{"formula": "tetragonal SrTiO3", "sg": "I4/mcm", "case": "Co on Ti's site, charge -2, spin 3/2, about Ci symmetry", "xc": "r²SCAN on HSE06 geometries", "remark": "some of the distortion may be the host's own", "sum of Co atomic spin populations [electrons]": 2.68, "sum of O atomic spin populations [electrons]": 0.31, "sum of Sr atomic spin populations [electrons]": -0.01, "sum of Ti atomic spin populations [electrons]": 0.02}